With DFT (r2SCAN), we obtain for Mg3Al5 (space group P2/m) an average Mg-site bond length (12 nearest neighbors) of 2.953 Å.